Computed values

- interstitial O near the interface of amorphous Al2O3 on amorphous SiO2, 0.3 Å into the amorphous SiO2 from interface 2, bonded to 1 Al + 1 O + 1 Si at charge 0, bonded to 3 Al at charge -2, Fermi level at the VBM of amorphous Al2O3, against O2 molecules: r2SCAN (remark: one site in one model; its depth differs with its charge; not checked against measurements) formation energy (charge -1) 2.27 eV, formation energy (charge -2) 3.18 eV
- SiH3SiHSiH3 adsorbed on Si-terminated IrSi(011) (axes b < a < c) precovered with 4.4 PF3 per nm², lateral cell area: 1.57 nm²: RPBE//rev-vdW-DF2 (remark: the same calculation in rev-vdW-DF2 missed its lab check on clean surfaces; an adsorbate has partly split) formation energy (against SiH4(g) and H2(g)) 1.34 eV
- cyclo[CH2CH2CH2CH2CH2CH] surface species on rhodium (100): r²SCAN+rVV10//rev-vdW-DF2 (remark: the same calculation in rev-vdW-DF2 missed its lab check) formation energy (against CH4(g) and H2(g)) 3.87 eV
- interstitial Cl in amorphous In-Ga-Zn oxide (In:Ga:Zn = 5:1:6), at a site where it rests at charge -1 as a chloride ion, with Cl bonded to Zn at 2.42 Å, Ga at 2.63 Å, Zn at 2.79 Å, In at 2.84 Å, Fermi level at the conduction band minimum, against ½Cl2: DD-PBE0 (remark: a learned potential made the glass; not checked against measurements; one site in one model) formation energy (charge -1) -1.20 eV
- atomic H adsorbed on Al/Rh-terminated RhAl(110) precovered with 4.9 I per nm², 1.01 nm² cell: r²SCAN+rVV10//rev-vdW-DF2 (remark: the same calculation in rev-vdW-DF2 missed its lab check on clean surfaces) formation energy (against H2(g)) -0.46 eV, change in adsorption energy from the clean surface (positive if weaker) 0.14 eV
- substitutional copper (Cu_Ga) near the interface in an amorphous Al2O3-on-InGaZnO4 stack, both layers amorphous, 0.5 Å into the amorphous InGaZnO4 from interface 2, at a site bonded to 5 O, Fermi level at the VBM of amorphous InGaZnO4, against fcc Cu and α-Ga: r2SCAN (remark: one site in one model; not checked against measurements) formation energy (charge 0) 3.49 eV, formation energy (charge -1) 4.52 eV, formation energy (charge -2) 6.74 eV
- O interstitial in amorphous In-Ga-Zn-O (In:Ga:Zn = 3:2:1), at a site where it sits at charge 0 as a peroxide ion, one O bonded to In at 2.13 and 2.27 Å, the other O to In at 2.23, 2.25 and 2.34 Å, EF at the CBM, referenced to ½O2: r2SCAN (remark: a learned potential made the glass; not checked against measurements, and a related check on crystals missed; a single hole may be bound too weakly; one site in one model) formation energy (charge -1) 0.18 eV
- SiH2I/Si-terminated NbSi2(10-12) with an F precoverage of 16.3 nm⁻², lateral cell area: 1.53 nm²: rev-vdW-DF2 (remark: this method missed its lab check on clean surfaces; the surface itself rearranges; the layer rearranges into a higher form than its reference, and a lower one may exist; an adsorbed state may be short-lived; the layer has a lower arrangement that the search missed; may include a further rebuilding of the surface) formation energy (against SiH4(g), HI(g) and H2(g)) -0.33 eV